DFT results

B3LYP-D4/C-PCM predicts that the aqueous cleavage of the B-O bond of BF2-OSi(OH)3 (a cluster model of borosilicate glass) by H2PO4⁻ (3 further explicit waters, etchant at 1 mol/L, associative path) (remark: this method missed its lab check; rough, as its top isn't a saddle) has a Gibbs free energy increase at 25 °C between the two points that define the ωB97M-V barrier of 78.7 kJ mol⁻¹.
rev-vdW-DF2 gives the band of the Mo-F stretch of F bonded to Mo and Ru (mixed with the skeletal bend at Mo bonded to five F and three Ru; skeletal bend at Ru bonded to F and 9 Ru; the lower in wavenumber of 2 such; one mode per cell) at the reacting site after the step MoF6 → MoF5* + F* on bare Ru(0001) (1.0 nm² cell) (remark: such values missed their lab check in r2SCAN+rVV10; the product may have lower forms) a band position (harmonic approximation) of 378 cm^-1.
ωB97M-V/SMD//B3LYP-D4 gives the sixth transition state in the aqueous cleavage of the Si-N bond of Si(NH2)2(OH)-N(SiH3)2 (a cluster model of silicon nitride) by H2F3⁻ (3 further explicit waters, etchant at 1 mol/L, associative path; at this point: Si-N breaks) a Wiberg index of the scissile Si–N bond to the leaving group of 0.21, an intrinsic atomic orbital partial charge on the central silicon atom of 1.85 e and a q_IAO(leaving N) of -1.14 e.
r²SCAN+rVV10 gives the band of the Hf-O stretch of OH bonded to Hf (mixed with the torsion of OH bonded to Hf; one mode per cell) at the reacting site before the step OH* + aniline → NHPh* + H2O on hydroxylated m-HfO2(-111) with 2.3 terminal and 2.3 bridging OH groups per nm² (1.3 nm² surface cell) a contribution of the assigned motion to the band of 75 %.
LDA predicts that polar orthorhombic (Pca21) Hf0.5Zr0.5O2 with Ca on 6.25% of the cation sites and compensating vacancies on 3.12% of the O sites ((111) film at 0% biaxial strain, one quasi-random Hf15Zr15Ca2O62 cell, uniform polarization reversal with oxygen crossing the cation planes, through Pbcm) (remark: the same calculation in r2SCAN+rVV10 missed its lab check; real films switch at far lower fields) has an intrinsic coercive field for forward switching, from the steepest slope of the energy path of 19.6 MV/cm and a backward-switching intrinsic E_c, from the steepest gradient of the energy–polarization path of 18.8 MV/cm.
r²SCAN+rVV10 gives an N atom (bonded to 2 C and Si) of intact adsorbed SiH3(NiPr2) on bare Ge(100) in the p(2×2) buckled-dimer reconstruction (coverage 0.78 × 10¹⁴ cm⁻²) a bonded N–C distance of 1.48 Å, a bonded N–Si distance of 1.69 Å and a vertical position with respect to the top non-H surface atom prior to adsorption of 3.1 Å.
RPBE//rev-vdW-DF2 gives CF3CO adsorbed on the Ir (100) facet (remark: the same calculation in rev-vdW-DF2 missed its lab check) a formation energy relative to H2O(g), CH4(g), HF(g) and H2(g) of 4.68 eV.
r²SCAN predicts that an O atom (bonded to 1 In and 3 Zn; 3.26 Å from the defect) at an O vacancy with one H 2.1 Å away (charge -1; as H on metal; the missing O was bonded to 2 In and 2 Zn; the metals nearest to the vacant site are In at 1.4 Å, Zn at 2.2 Å, Zn at 2.6 Å, Zn at 2.7 Å and In at 2.7 Å) in amorphous oxide with a metal composition of In:Ga:Zn = 5:1:6 (remark: not checked against measurements; a learned potential made the glass; the structure isn't a minimum in HSE06; it may ionize in a larger cell; metals trap two of the electrons, and in HSE06 such forms are almost never as stable as charge +1; without the cell's charged background, about 0.2 eV higher per unit of positive charge; with the core hole its sign may differ) has an O 1s binding energy shift in the initial-state approximation, relative to the O mean in the pristine film of -0.10 eV and an initial-state contribution to the O 1s binding energy shift, referenced to the same atom with no defect present of 0.09 eV.
HSE06 gives N substituting for O complexed with Ga substituting for Zr in monoclinic zirconia (P21/c, #14) (charge -1, spin 1/2, on the O site with 3 Zr at a mean 2.09 Å, about C1 symmetry, nucleus: Zr with 6 O at 2.04 to 2.27 Å and 1 N at 2.20 Å, 2.2 Å from the atom with the most spin) (remark: this charge is never the stable one; the isotropic part is numerically unsure by about 3 MHz; the isotropic part lacks core polarization) an isotropic component of the ⁹¹Zr hyperfine tensor of 15.4 MHz.
r²SCAN ΔSCF gives Li in an interstitial position complexed with In substituting for Ga in β-gallium oxide (C2/m, #12) (charge +1, on the Ga site with 6 O at 1.94 to 2.07 Å, atom: O with 1 Li at 1.81 Å, 2 Ga at 1.86 to 2.02 Å and 1 In at 2.12 Å, 1.8 Å from the defect) (remark: such values missed their lab check) an O 1s XPS chemical shift vs. the equivalent site in the defect-free crystal of 0.51 eV, an O 1s core-level binding energy shift relative to the average over O sites in the perfect crystal of 0.29 eV, an initial-state component of the oxygen 1s XPS chemical shift, referenced to the same crystallographic site in the defect-free host of 0.50 eV and a final-state term of the O 1s CLS (referenced to the equivalent site in the defect-free bulk) of 0.01 eV.
DD-PBE0 on HSE06 geometries gives Na in an interstitial position complexed with substitutional Pt in silicon (Si) (charge 0, spin 1/2, about C1 symmetry, nucleus: Si with 3 Si at 2.28 to 2.50 Å, 1 Pt at 2.37 Å and 1 Na at 2.56 Å, 2.37 Å from the atom with the most spin) (remark: the ground state is unsure; the isotropic part lacks core polarization) an A_iso(²⁹Si) of -23.3 MHz and a b(²⁹Si) (A∥ = a + 2b) of -4.51 MHz.
r²SCAN predicts that an H atom (neighbours Zn at 1.54 Å (which has 3 O), In at 2.31 Å (6 O); nearest O at 2.47 and 2.55 Å) at an O vacancy with one H 4.1 Å away (charge 0; as H on metal; the missing O was bonded to 2 In and 1 Zn; the metals nearest to the vacant site are In at 1.8 Å, In at 1.9 Å, Zn at 2.2 Å, Zn at 2.5 Å and In at 3.5 Å) in amorphous InGaZnO4 with a low mass density of 5.24 g cm⁻³ (remark: not checked against measurements; a learned potential made the glass; this form is never the stable one in HSE06) has an isotropic hyperfine coupling a_iso(¹H) of 10.2 MHz, a principal value of A(¹H) with the smallest magnitude of 9.3 MHz, a ¹H hyperfine coupling tensor principal component (intermediate in magnitude) of 9.7 MHz and a ¹H HFCC (largest-magnitude principal component) of 11.5 MHz.